monoclinic Al5 Cr2 Hf1 in C2/m, Ti_Hf, 1-in-4 replacement by MACE-MPA-0 (machine-learned potential) → ΔE_sub 0.02 eV